[transition-state theory on optB88-vdW//r²SCAN+rVV10] amorphous Si₃N₄ surface with 4.3 NH₂ nm⁻² and 4.3 NH nm⁻², RuO4 adsorbed on a full inhibitor layer of 2,2,6,6-tetramethyl-3,5-heptanedione (enol) (bound by Hthd + NH2* → C11H19O2* + NH3; 1.7 per nm²), less one molecule per cell,, 1.16 nm² cell (remark: not checked against measurements; one patch of a glass that a learned potential made; the reference layer relaxed to a lower form; the slab has a lower form; with estimated vibrations): Arrhenius E_a for molecular desorption at 250 °C = 0.78 eV, log10 of the rate coefficient for molecular desorption in s⁻¹ at 150 °C = 6.1, log10 of the rate coefficient for molecular desorption in s⁻¹ at 250 °C = 7.9, log10 of the rate coefficient for molecular desorption in s⁻¹ at 350 °C = 9.1
[transition-state theory on r²SCAN+rVV10] hydroxylated m-ZrO₂(-111) slab carrying 4.5 bridging OH per nm², bis(ethylcyclopentadienyl)ruthenium adsorbed on a full inhibitor layer of 3-hexyne (bound by hexyne + H* → C6H11*; 3.0 per nm²), 1.33 nm² cell (remark: not checked against measurements; with estimated vibrations): Arrhenius E_a for molecular desorption at 250 °C = 0.57 eV, log10 of the prefactor of molecular desorption in s⁻¹ at 250 °C = 18.2, log10 of the rate coefficient for molecular desorption in s⁻¹ at 150 °C = 11.5, log10 of the rate coefficient for molecular desorption in s⁻¹ at 250 °C = 12.8
[transition-state theory on r²SCAN+rVV10] bare TiN(100) surface, dichlorobis(cyclopentadienyl)hafnium adsorbed, 1.16 nm² cell (remark: not checked against measurements): Arrhenius E_a for molecular desorption at 250 °C = 1.25 eV, log10 of the prefactor of molecular desorption in s⁻¹ at 250 °C = 17.4, log10 of the rate coefficient for molecular desorption in s⁻¹ at 150 °C = 2.4, log10 of the rate coefficient for molecular desorption in s⁻¹ at 250 °C = 5.3, log10 of the rate coefficient for molecular desorption in s⁻¹ at 350 °C = 7.2, log10 of the rate coefficient for molecular desorption in s⁻¹ at 450 °C = 8.6
[transition-state theory on rev-vdW-DF2//r²SCAN+rVV10] W (110), bare, (cyclopentadienyl)tris(dimethylamido)hafnium adsorbed on a full inhibitor layer of trimethoxy(propyl)silane (bound by Si(nPr)(OMe)3 → SiC5H13O2* + CH2O* + ½ H2; 2.0 per nm²), 1.48 nm² cell (remark: not checked against measurements; with estimated vibrations): Arrhenius E_a for molecular desorption at 250 °C = 0.70 eV, log10 of the rate coefficient for molecular desorption in s⁻¹ at 150 °C = 10.7, log10 of the rate coefficient for molecular desorption in s⁻¹ at 250 °C = 12.3
[transition-state theory on optB88-vdW//r²SCAN+rVV10] a-SiO₂ (4.1 OH/nm²), (ethylcyclopentadienyl)(pyrrolyl)ruthenium adsorbed on a full inhibitor layer of acetic acid (bound by AcOH + OH* → C2H3O2* + H2O; 3.4 per nm²), 1.45 nm² cell (remark: not checked against measurements; one patch of a glass that a learned potential made; the slab has a lower form; with estimated vibrations): Arrhenius E_a for molecular desorption at 250 °C = 0.86 eV, log10 of the rate coefficient for molecular desorption in s⁻¹ at 150 °C = 7.7, log10 of the rate coefficient for molecular desorption in s⁻¹ at 250 °C = 9.7, log10 of the rate coefficient for molecular desorption in s⁻¹ at 350 °C = 11.0
[transition-state theory on optB88-vdW//r²SCAN+rVV10] Ru (0001), bare, HfCl4 adsorbed on a full inhibitor layer of hexanethiol (bound by HexSH → C6H13S* + ½ H2; 5.7 per nm²), less one molecule per cell,, 1.57 nm² cell (remark: not checked against measurements; with estimated vibrations): Arrhenius E_a for molecular desorption at 250 °C = 0.57 eV, log10 of the rate coefficient for molecular desorption in s⁻¹ at 150 °C = 9.7, log10 of the rate coefficient for molecular desorption in s⁻¹ at 250 °C = 11.0, log10 of the rate coefficient for molecular desorption in s⁻¹ at 350 °C = 11.9
[transition-state theory on rev-vdW-DF2//r²SCAN+rVV10] Mo (110), bare, butanoic acid adsorbed, 1.12 nm² cell (remark: this method missed its lab check on desorption): Arrhenius E_a for molecular desorption at 250 °C = 1.76 eV, log10 of the rate coefficient for molecular desorption in s⁻¹ at 150 °C = -2.6, log10 of the rate coefficient for molecular desorption in s⁻¹ at 250 °C = 1.5, log10 of the rate coefficient for molecular desorption in s⁻¹ at 350 °C = 4.2, log10 of the rate coefficient for molecular desorption in s⁻¹ at 450 °C = 6.1
[transition-state theory on rev-vdW-DF2//r²SCAN+rVV10] a-TiO₂ (4.1 OH/nm²), HfCl4 adsorbed on a full inhibitor layer of butylphosphonic acid (bound by BuPO3H2 + OH* → PC4H10O3* + H2O; 3.4 per nm²), 1.46 nm² cell (remark: not checked against measurements; one patch of a glass that a learned potential made; with estimated vibrations): Arrhenius E_a for molecular desorption at 250 °C = 1.35 eV, log10 of the rate coefficient for molecular desorption in s⁻¹ at 150 °C = 1.3, log10 of the rate coefficient for molecular desorption in s⁻¹ at 250 °C = 4.4, log10 of the rate coefficient for molecular desorption in s⁻¹ at 350 °C = 6.5
[transition-state theory on ωB97M-V//r²SCAN+rVV10] AlN(0001) surface terminated by NH₂ on three quarters of the top Al and by NH₃ on the remaining quarter, bis(tert-butylimido)bis(dimethylamido)molybdenum adsorbed, 1.00 nm² cell (remark: not checked against measurements; crowded by its periodic images; the polar slab has an unscreened field): Arrhenius E_a for molecular desorption at 250 °C = 0.98 eV, log10 of the rate coefficient for molecular desorption in s⁻¹ at 150 °C = 7.2, log10 of the rate coefficient for molecular desorption in s⁻¹ at 250 °C = 9.4, log10 of the rate coefficient for molecular desorption in s⁻¹ at 350 °C = 10.9, log10 of the rate coefficient for molecular desorption in s⁻¹ at 450 °C = 12.0
[transition-state theory on r²SCAN+rVV10] a-HfO₂ (6.7 OH/nm²), BCl3 adsorbed, 1.19 nm² cell (remark: not checked against measurements; includes a surface proton's move; one patch of a glass that a learned potential made): Arrhenius E_a for molecular desorption at 250 °C = 2.16 eV, log10 of the prefactor of molecular desorption in s⁻¹ at 250 °C = 17.3, log10 of the rate coefficient for molecular desorption in s⁻¹ at 150 °C = -8.5, log10 of the rate coefficient for molecular desorption in s⁻¹ at 250 °C = -3.5, log10 of the rate coefficient for molecular desorption in s⁻¹ at 350 °C = -0.2, log10 of the rate coefficient for molecular desorption in s⁻¹ at 450 °C = 2.2
[transition-state theory on optB88-vdW//r²SCAN+rVV10] Pt (111), bare, MoO2Cl2 adsorbed on a full inhibitor layer of butanethiol (bound by BuSH → C4H9S* + ½ H2; 5.4 per nm²), 1.67 nm² cell (remark: not checked against measurements; with estimated vibrations): Arrhenius E_a for molecular desorption at 400 °C = 0.55 eV, log10 of the rate coefficient for molecular desorption in s⁻¹ at 250 °C = 11.1, log10 of the rate coefficient for molecular desorption in s⁻¹ at 400 °C = 12.3, log10 of the rate coefficient for molecular desorption in s⁻¹ at 550 °C = 13.0
[transition-state theory on r²SCAN+rVV10] p(2×2) asymmetric-dimer structure of clean Ge(100), methylsilane adsorbed, 1.28 nm² cell: Arrhenius E_a for molecular desorption at 250 °C = 0.44 eV, log10 of the prefactor of molecular desorption in s⁻¹ at 250 °C = 15.5, log10 of the rate coefficient for molecular desorption in s⁻¹ at 150 °C = 10.2, log10 of the rate coefficient for molecular desorption in s⁻¹ at 250 °C = 11.2, log10 of the rate coefficient for molecular desorption in s⁻¹ at 350 °C = 11.9, log10 of the rate coefficient for molecular desorption in s⁻¹ at 450 °C = 12.3